Calculated properties

| Compound | Space group | Case | Method | Remark | Result |
|---|---|---|---|---|---|
| gas-phase reaction (CH3)2NNH2 → CH3NCH2 + NH3 | - | - | CCSD(T)//PBE0-D3(BJ) | not checked against measurements | reaction enthalpy Δ_rH at T = 298 K -49.6 kJ mol⁻¹ |
| neutral Zn atom interacting with a neutral Cd atom in vacuum | - | lowest unrestricted SCF solution located | scalar-relativistic r²SCAN | - | difference between the numbers of majority- and minority-spin electrons at 0.35 Å 0.00; difference between the numbers of majority- and minority-spin electrons at 0.4 Å 0.00; difference between the numbers of majority- and minority-spin electrons at 0.45 Å 0.00; difference between the numbers of majority- and minority-spin electrons at 0.5 Å 2; difference between the numbers of majority- and minority-spin electrons at 0.6 Å 2; difference between the numbers of majority- and minority-spin electrons at 0.7 Å 2 |
| 4-layer stack of H-MoTe2 in AbA BaB AcA CaC stacking | - | bottom-up stacking notation, uppercase anions | optB86b-vdW | not checked against measurements | lattice parameter fixed to that of the isolated monolayer 3.518 Å; interlayer E_bind (per interface) 25.73 meV Å⁻²; electrostatic potential difference (vacuum above minus vacuum below) -56.6 mV; out-of-plane 2D polarization (positive upward) -0.501 pC/m |
| the aqueous oxidation of the Si-Si bond of SiF3-Si(SiH3)3 (a cluster model of silicon) by HO2⁻ | - | 3 further explicit waters, etchant at 1 mol/L, multistep oxidation | ωB97M-V/C-PCM//B3LYP-D4 | this method missed its lab check; no saddle was found, so a constrained structure stands in for it | Gibbs free energy of the first transition state (Si-O bond formation) relative to the separated reactants at 25 °C 21.4 kJ mol⁻¹ |
| an isolated pair of neutral Nb and In atoms | - | lowest electronic state found, spin-unrestricted | scalar-relativistic CCSD(T) | unlike r2SCAN's | difference between the numbers of majority- and minority-spin electrons at 0.4 Å 2; difference between the numbers of majority- and minority-spin electrons at 0.45 Å 2; difference between the numbers of majority- and minority-spin electrons at 1.6 Å 2 |
| bare W(110) | - | surface W atom (bonded to 10 W, and to Cl of the adsorbate; level with the adsorbate-free surface's top heavy atom; one of 2 alike) beside reacted SiHCl3 (split into Cl2HSi (on W) and Cl (on W)), coverage 0.88 per nm² | r²SCAN+rVV10 | other products may be lower | smallest bonded W–W distance 2.67 Å; W-W bond length (max) 3.18 Å; tungsten–chlorine bond distance to the adsorbate 2.48 Å |
| bare α-Al2O3(0001) | - | surface Al atom (bonded to 3 O, and to N of the adsorbate; 0.3 Å above the adsorbate-free surface's top heavy atom; one of 2 alike) beside intact adsorbed ZrCp(NMe2)3, coverage 0.73 per nm² | r²SCAN on r²SCAN+rVV10 geometries | partly dissociated, with a bond stretched by over 18%; at best metastable, as a reacted form is lower | ground-state Bader charge of Al 2.46 e; Bader charge on Al in the core-hole state, including the charge of the hole 2.90 e; range of initial-state Al 2p3/2 core-level shifts among like atoms (max − min) 0.12 eV |
| CH₃CH₂CHCH₂* on Rh(211) | - | - | rev-vdW-DF2 | this method missed its lab check | surface binding energy of the adsorbate, E_b (negative if bound) -1.79 eV; formation energy relative to CH₄(g) and H₂(g) 1.68 eV |
| quartz (SiO₂) | P3₂21 | O vacancy, charge +1, spin 1/2, about C1 symmetry, nucleus: Si with 3 O at 1.62 Å, with the most spin | PBEsol on HSE06 geometries | this charge is never the stable one; the isotropic part lacks core polarization | ²⁹Si a_iso -1141 MHz; anisotropic ²⁹Si hyperfine constant b (A∥ = a + 2b) -53.9 MHz |
| molybdenum at the (112̄1)[11̄00] symmetric tilt grain boundary in hcp ruthenium | - | substitutional at a Ru site 1.9 Å from the GB plane, one solute per 0.84 nm² | DFT (r2SCAN) | this method missed its lab check | solute binding energy relative to a substitutional site in bulk Ru, negative if bound -0.12 eV |
| amorphous InGaZnO₄ cooled from the melt at 270 K/ps | - | O atom (bonded to 3 In and 1 Zn; 2.43 Å from the defect) at an O vacancy holding two H (charge 0; as two H on metals; the missing O was bonded to 1 In, 1 Ga and 2 Zn; nearest metals Ga at 1.9 Å, Zn at 2.1 Å, Zn at 3.1 Å, In at 3.3 Å and In at 3.4 Å) | DFT (r2SCAN) | not checked against measurements; a learned potential made the glass; includes a lasting rearrangement of the glass; with the core hole its sign may differ | initial-state O 1s binding energy relative to the average for oxygen in the defect-free film 0.04 eV; ΔE_B(O 1s, initial state) with respect to the same site in the defect-free cell -0.17 eV |
| Si(111) with every atop Si site capped by one H atom | - | ordered monolayer of the alkyne C8H6 (Si-H* + R-C≡CH → Si-CH=CHR*, R = phenyl), grafting density 3.91 molecules/nm², 2 per simulation cell | optB88-vdW on rev-vdW-DF2 geometries | this kind of calculation missed its lab check; such changes were mostly too negative | vacuum level shift ΔE_vac on coating, excluding band bending -0.93 eV |